Simulation summary

According to DFT (r2SCAN), BaRe₂O₈ (I4̄) (remark: without LO-TO splitting) has an ω_max(Γ) of 1005 cm⁻¹.
At the r²SCAN+rVV10 level, K11Na10Cl21 (Imm2) (remark: without LO-TO splitting) shows an ω_max(Γ) of 230 cm⁻¹.